DFT results

When ScFeNiP2 (space group #119) is calculated with r2SCAN, the Sc 3d PDOS at E_F (states/eV/Sc atom) is 0.44, the Fe 3d PDOS at E_F (states/eV/Fe atom) is 0.65, the Ni 3d PDOS at E_F (states/eV/Ni atom) is 0.26 and the P 3p PDOS at E_F (states/eV/P atom) is 0.13.